Computed values

Compound; Symmetry; Case; Method; Remark; Result
Y2CS; R-3m; neutral S vacancy, 28-atom cell, from the pure elements; vdW-DF3-opt2; doubtful: it includes the strain energy of another functional's geometry; formation energy E_f 4.84 eV
tetragonal MnHfAs₂O₈; I4̄m2; Cl_O (2-fold site), 1-in-24 replacement; r²SCAN+rVV10; not the ground state; "total magnetization of the cell 14 Bohr magnetons; max. atomic spin moment ms 4.398 Bohr magnetons"
cubic BaGa₂O₄; Fd3̄m; -; r²SCAN+D4; doubtful: it includes the strain energy of another functional's geometry; formation energy per atom -2.16 eV per atom
YWN3; Pmc21; (010) surface, 5.9 Å film; HISS; doubtful: it includes the strain energy of another functional's geometry; surface formation energy 0.91 J/m²
tetragonal LaPd₄Ge₂ (001) surface; P4₂/mnm; d_slab = 9.8 Å; PBEsol; -; vacuum work function 4.05 eV
rhombohedral HfS₂; R3̄m; -; r²SCAN+D3(BJ); -; volume 22.9 Å³/atom
tetragonal YNbSi (001) surface; I4/mmm; d_slab = 15.5 Å; PET-MAD-S 1.6 (machine-learned potential); -; surface formation energy 0.87 J/m²
monoclinic Y₂RhSn (100) surface; P2₁/m; d_slab = 11.6 Å; HSE06; -; vacuum work function 3.84 eV
Sr2TlInI6; R3; neutral Sr vacancy (site 1 of 2), 30-atom cell, from the pure elements; HSE06; -; formation energy E_f 4.81 eV
orthorhombic YRuSi; Pnma; -; r²SCAN; -; "lattice parameter a 6.999 angstrom; b lattice parameter 4.323 angstrom; c 7.083 angstrom; density 6.758 g/cc; mean NN distance 2.606 angstrom; separation of the closest pair of atoms 2.442 angstrom"
tetragonal Pd₄AuCu₃; P4/mmm; -; HSE06; -; density of states within about 0.4 eV of the Fermi energy 0.392 states/eV per atom
orthorhombic NbW (110) surface; Amm2; d_slab = 7.8 Å; HSE06; -; calculated band gap 0.00 eV
NbNiSn; P63/mmc; neutral Sn-on-Nb antisite, 36-atom cell, from the pure elements; PBEsol; -; formation energy E_f 0.67 eV
trigonal SrPtTeO₆ (112̄0) surface; P312; d_slab = 10.5 Å; r²SCAN+rVV10; -; electron affinity 5.07 eV
tetragonal Sc₅Pd₄Au; P4/mmm; -; HSE12; -; calculated band gap 0.00 eV
orthorhombic Mo₃Pd₁₃; Amm2; Pd_Mo⁰ (next to 1 Mo and 11 Pd), 32-atom host supercell, Mo-rich regime; rev-vdW-DF2; doubtful: it includes the strain energy of another functional's geometry; formation energy E_f 0.07 eV
cubic Pd₃In; Pm3̄m; Co_Pd, 1-in-24 replacement; PBEsol; -; "lattice parameter a 3.963 angstrom; ⟨dNN⟩ (dopant site, 12-fold coordination) 2.768 angstrom; relative change in volume per atom -0.554 %"
trigonal K₂SiH₆; -; V_K⁰, 54 atoms/cell; PBEsol; doubtful; "total magnetization of the cell 0.299 Bohr magnetons; max. atomic spin moment ms 0.009 Bohr magnetons"
trigonal Ga₂AlN₂As; P3m1; -; vdW-DF2; -; density of states within about 0.4 eV of the Fermi energy 0.110 states/eV per atom
CaCo2Si2; I4/mmm; (100) surface, 11.5 Å film; HSEsol; -; density of states within about 0.2 eV of the Fermi energy 0.358 states/eV per atom
orthorhombic Ag₂FeSnS₄; Fmm2; Al_Sn, 1-in-4 replacement; PBEsol; -; calculated occupied-unoccupied gap 0.000 eV
cubic Ti₂Co; Fd3̄m; W_Ti (6-fold site), 1-in-16 replacement; PBEsol; -; density of states within about 0.4 eV of the Fermi energy 1.303 states/eV per atom
tetragonal YZr₄N₄ (001) surface; I4/m; d_slab = 6.8 Å; PBEsol; -; calculated band gap 0.00 eV
trigonal TaMo₃Se₇Te; P3m1; -; rVV10; -; density of states within about 0.4 eV of the Fermi energy 0.270 states/eV per atom